DFT results

Si–O cleavage reaction Si(OH)3–OGa(OH)2(H2O) + F⁻ in water (gallium silicate cluster model), 3 additional explicit H₂O, etchant at 1 mol L⁻¹, associative reaction path / r2SCAN-D4/SMD//B3LYP-D4 (remark: this method missed its lab check; includes the metal's uptake of water; the metal may hold too few waters; forms with a further bridge, which can be much lower, were left out) / ΔG(separated reactants → reactant complex) at 25 °C: -28.6 kJ mol⁻¹ / ΔG_TS1 relative to the sum of the isolated reactants (Si–F bond making, T = 25 °C): 44.1 kJ mol⁻¹ / G_rel of the intermediate (adduct, 25 °C, separated reactants as reference): -7.0 kJ mol⁻¹ / G(TS2) − G(separated reactants) for the Si–O bond-breaking step at 25 °C: 1.4 kJ mol⁻¹ / G_rel of the product complex (25 °C, reference: infinitely separated reactants): -26.5 kJ mol⁻¹
aqueous-phase scission of the Si-C linkage by HF in the SiF3-CH3 cluster representing a low-κ SiCOH dielectric, 4 additional explicit H₂O, etchant at 1 mol L⁻¹, associative reaction path / r2SCAN-D4/SMD//B3LYP-D4 (remark: this method missed its lab check) / ΔG(separated reactants → reactant complex) at 25 °C: 29.4 kJ mol⁻¹ / Gibbs free energy of the first transition state (Si-F bond formation and H transfer) relative to the separated reactants at 25 °C: 33.8 kJ mol⁻¹ / G_rel of the intermediate (adduct, 25 °C, separated reactants as reference): 18.0 kJ mol⁻¹ / Gibbs energy of the second transition state relative to the separated reactants (Si-O forms, Si-C breaks and 2 H transfers, 25 °C): 124.6 kJ/mol / G_rel of the product complex (25 °C, reference: infinitely separated reactants): -85.6 kJ mol⁻¹